## pristine bixbyite-type In₂O₃(111), I atom (in H2ISi; bonded to Si) of reacted SiH2I2 (split into H2ISi (on O) and I (on In)), θ = 0.56 nm⁻²
HSE06 ΔSCF on r²SCAN+rVV10 geometries results
remark: not checked against measurements; other products may be lower
chemical shift ΔE_b of the iodine 3d5/2 binding energy relative to iodine bonded to silicon in SiH₂I₂ vapour: -0.47 eV

## clean Pd(111) surface, I atom (bonded to 3 Pd of the surface; one of 2 alike) of reacted SiH2I2 (split into SiH (on Pd), H (on Pd) and 2 × I (on Pd)), θ = 0.95 nm⁻²
PBEsol ΔSCF on r²SCAN+rVV10 geometries results
remark: not checked against measurements; other products may be lower
I 3d5/2 BE shift (after adding the work function of the surface without adsorbates, reference: I attached to Si in SiH₂I₂ vapor): -1.91 eV